Calculated properties

An O atom (in C2H6InO3; bonded to O and In; accepting an H bond from O) of the adsorbed product of the step O-InMe2* + O3 → O-InMe(OOOMe)* (earlier: InMe3 binds at O-H and loses Me as CH4) on α-cristobalite SiO2(101) with 4.9 single silanols per nm² (coverage 0.61 per nm²) was studied in r²SCAN ΔSCF on r²SCAN+rVV10 geometries (remark: its lab check passed, but had no case like this; the product may have lower forms), where its E_B(O 1s) (adsorbate-free surface E_vac = 0, calibrated to one experimental line) equals 537.92 eV, its O 1s relative binding energy (substrate line set to zero) equals -0.05 eV, its O 1s BE shift from the substrate line (initial-state part only) equals 0.63 eV and its O 1s XPS shift due to final-state effects, measured from the substrate's own peak equals -0.68 eV.